DFT results

| Crystal | Symmetry | System | Theory | Remark | Result |
|---|---|---|---|---|---|
| nadorite (PbSbO<sub>2</sub>Cl) | - | mobile electrons | HSE06 + spin-orbit coupling | - | S at carrier concentration 1e+18 cm⁻³ and T = 600 K -451 μV K⁻¹; S at carrier concentration 1e+19 cm⁻³ and T = 600 K -257 μV K⁻¹; S at carrier concentration 1e+20 cm⁻³ and T = 600 K -97 μV K⁻¹ |
| InBiSe<sub>2</sub> | R3m, No. 160 | p-type conduction | HSE06 + spin-orbit coupling | - | S at carrier concentration 1e+18 cm⁻³ and T = 600 K 95 μV K⁻¹; S at carrier concentration 1e+19 cm⁻³ and T = 600 K 263 μV K⁻¹; S at carrier concentration 1e+20 cm⁻³ and T = 600 K 181 μV K⁻¹; S at carrier concentration 1e+21 cm⁻³ and T = 600 K 80 μV K⁻¹ |
| Sc6WO12 | R-3 | holes | HSE06 + spin-orbit coupling | - | S at carrier concentration 1e+18 cm⁻³ and T = 600 K 763 μV K⁻¹; S at carrier concentration 1e+19 cm⁻³ and T = 600 K 565 μV K⁻¹; S at carrier concentration 1e+20 cm⁻³ and T = 600 K 369 μV K⁻¹; S at carrier concentration 1e+21 cm⁻³ and T = 600 K 188 μV K⁻¹ |
| Sn<sub>2</sub>P<sub>2</sub>Se<sub>6</sub> | P2<sub>1</sub>/c, No. 14 | mobile electrons | HSE06 + spin-orbit coupling | - | S at carrier concentration 1e+18 cm⁻³ and T = 600 K -585 μV K⁻¹; S at carrier concentration 1e+19 cm⁻³ and T = 600 K -387 μV K⁻¹; S at carrier concentration 1e+20 cm⁻³ and T = 600 K -190 μV K⁻¹; S at carrier concentration 1e+21 cm⁻³ and T = 600 K -44 μV K⁻¹ |
| ScCuBa<sub>2</sub>O<sub>4</sub> | P4/mmm, No. 123 | mobile electrons | r2SCAN + spin-orbit coupling | - | S at carrier concentration 1e+18 cm⁻³ and T = 600 K -711 μV K⁻¹; S at carrier concentration 1e+19 cm⁻³ and T = 600 K -513 μV K⁻¹; S at carrier concentration 1e+20 cm⁻³ and T = 600 K -317 μV K⁻¹; S at carrier concentration 1e+21 cm⁻³ and T = 600 K -137 μV K⁻¹ |
| KSb2(PO4)(SO4)2 | P-1 | electrons | r2SCAN + spin-orbit coupling | - | S at carrier concentration 1e+18 cm⁻³ and T = 600 K -689 μV K⁻¹; S at carrier concentration 1e+19 cm⁻³ and T = 600 K -490 μV K⁻¹; S at carrier concentration 1e+20 cm⁻³ and T = 600 K -293 μV K⁻¹; S at carrier concentration 1e+21 cm⁻³ and T = 600 K -112 μV K⁻¹ |
| AgInTeS4 | Imma | holes | r2SCAN + spin-orbit coupling | The undoped crystal's own electrons and holes change the coefficient by 10 μV/K or more up to 10¹⁸ per cm³ at 600 K and up to 10¹⁹ at 900 K, and the second set's often at heavier doping and lower temperature too. Those values, of which some even have their sign reversed, hang on the gap, and on giving electrons and holes the same relaxation time. r2SCAN usually makes a gap too narrow. HSE06 gives these bands a gap of 1.16 eV | S at carrier concentration 1e+18 cm⁻³ and T = 600 K 723 μV K⁻¹; S at carrier concentration 1e+19 cm⁻³ and T = 600 K 569 μV K⁻¹; S at carrier concentration 1e+20 cm⁻³ and T = 600 K 371 μV K⁻¹; S at carrier concentration 1e+21 cm⁻³ and T = 600 K 174 μV K⁻¹ |
| ZnSnAs2 | R3m | electrons | r2SCAN + spin-orbit coupling | The undoped crystal's own electrons and holes change the coefficient by 10 μV/K or more up to 10¹⁹ per cm³ at 300 K, up to 10²⁰ at 600 K and up to 10²⁰ at 900 K, and the second set's often at heavier doping and lower temperature too. Those values hang on the gap, and on giving electrons and holes the same relaxation time. r2SCAN usually makes a gap too narrow. HSE06 gives these bands a gap of 0.04 eV | S at carrier concentration 1e+18 cm⁻³ and T = 600 K -97 μV K⁻¹; S at carrier concentration 1e+19 cm⁻³ and T = 600 K -124 μV K⁻¹; S at carrier concentration 1e+20 cm⁻³ and T = 600 K -149 μV K⁻¹; S at carrier concentration 1e+21 cm⁻³ and T = 600 K -48 μV K⁻¹ |
| Lu<sub>2</sub>BaO<sub>4</sub> | Fd-3m, No. 227 | mobile electrons | r2SCAN + spin-orbit coupling | - | S at carrier concentration 1e+18 cm⁻³ and T = 600 K -470 μV K⁻¹; S at carrier concentration 1e+19 cm⁻³ and T = 600 K -276 μV K⁻¹; S at carrier concentration 1e+20 cm⁻³ and T = 600 K -109 μV K⁻¹ |
| Bi<sub>2</sub>AgSe<sub>3</sub>Cl | P2<sub>1</sub>/m, No. 11 | p-type conduction | HSE06 + spin-orbit coupling | - | S at carrier concentration 1e+18 cm⁻³ and T = 600 K 704 μV K⁻¹; S at carrier concentration 1e+19 cm⁻³ and T = 600 K 508 μV K⁻¹; S at carrier concentration 1e+20 cm⁻³ and T = 600 K 311 μV K⁻¹; S at carrier concentration 1e+21 cm⁻³ and T = 600 K 119 μV K⁻¹ |
| Al<sub>2</sub>CaAs<sub>2</sub>O<sub>7</sub> | R32, No. 155 | mobile electrons | r2SCAN + spin-orbit coupling | - | S at carrier concentration 1e+18 cm⁻³ and T = 600 K -706 μV K⁻¹; S at carrier concentration 1e+19 cm⁻³ and T = 600 K -507 μV K⁻¹; S at carrier concentration 1e+20 cm⁻³ and T = 600 K -309 μV K⁻¹; S at carrier concentration 1e+21 cm⁻³ and T = 600 K -114 μV K⁻¹ |
| BiTe<sub>2</sub> | C2/m, No. 12 | mobile electrons | r2SCAN + spin-orbit coupling | The undoped crystal's own electrons and holes change the coefficient by 10 μV/K or more up to 10¹⁸ per cm³ at 300 K, up to 10¹⁹ at 600 K and up to 10²⁰ at 900 K, and the second set's often at heavier doping and lower temperature too. Those values, of which some even have their sign reversed, hang on the gap, and on giving electrons and holes the same relaxation time. r2SCAN usually makes a gap too narrow. HSE06 gives these bands a gap of 0.15 eV | S at carrier concentration 1e+18 cm⁻³ and T = 600 K -20 μV K⁻¹; S at carrier concentration 1e+19 cm⁻³ and T = 600 K -104 μV K⁻¹; S at carrier concentration 1e+20 cm⁻³ and T = 600 K -134 μV K⁻¹; S at carrier concentration 1e+21 cm⁻³ and T = 600 K -49 μV K⁻¹ |
| half-Heusler LiInGe | F-43m | holes | r2SCAN + spin-orbit coupling | The undoped crystal's own electrons and holes change the coefficient by 10 μV/K or more up to 10¹⁸ per cm³ at 300 K, up to 10¹⁹ at 600 K and up to 10²⁰ at 900 K, and the second set's often at heavier doping and lower temperature too. Those values, of which some even have their sign reversed, hang on the gap, and on giving electrons and holes the same relaxation time. r2SCAN can close a real gap | S at carrier concentration 1e+18 cm⁻³ and T = 600 K -47 μV K⁻¹; S at carrier concentration 1e+19 cm⁻³ and T = 600 K 158 μV K⁻¹; S at carrier concentration 1e+20 cm⁻³ and T = 600 K 143 μV K⁻¹ |
| SbS | P-3m1, No. 164 | mobile electrons | r2SCAN + spin-orbit coupling | The undoped crystal's own electrons and holes change the coefficient by 10 μV/K or more up to 10¹⁹ per cm³ at 300 K, up to 10²⁰ at 600 K and up to 10²⁰ at 900 K, and the second set's often at heavier doping and lower temperature too. Those values hang on the gap, and on giving electrons and holes the same relaxation time. r2SCAN usually makes a gap too narrow. HSE06 gives these bands a gap of 0.05 eV | S at carrier concentration 1e+18 cm⁻³ and T = 600 K -30 μV K⁻¹; S at carrier concentration 1e+19 cm⁻³ and T = 600 K -32 μV K⁻¹; S at carrier concentration 1e+20 cm⁻³ and T = 600 K -36 μV K⁻¹; S at carrier concentration 1e+21 cm⁻³ and T = 600 K -69 μV K⁻¹ |
| α-HgI<sub>2</sub> | - | mobile electrons | HSE06 + spin-orbit coupling | - | S at carrier concentration 1e+18 cm⁻³ and T = 600 K -390 μV K⁻¹; S at carrier concentration 1e+19 cm⁻³ and T = 600 K -202 μV K⁻¹; S at carrier concentration 1e+20 cm⁻³ and T = 600 K -70 μV K⁻¹ |
| Pt<sub>2</sub>PdSrO<sub>6</sub> | Cmmm, No. 65 | mobile electrons | HSE06 + spin-orbit coupling | - | S at carrier concentration 1e+18 cm⁻³ and T = 600 K -643 μV K⁻¹; S at carrier concentration 1e+19 cm⁻³ and T = 600 K -445 μV K⁻¹; S at carrier concentration 1e+20 cm⁻³ and T = 600 K -252 μV K⁻¹; S at carrier concentration 1e+21 cm⁻³ and T = 600 K -101 μV K⁻¹ |